First-principles data

Crystal  Space group  Method  Mean high-frequency relative permittivity  n_∞ (orientational average)  Birefringence Δn (n_e − n_o)
CuCNS  P6₃mc, no. 186  r²SCAN+D3(BJ)-ATM  4.587  2.142  0.562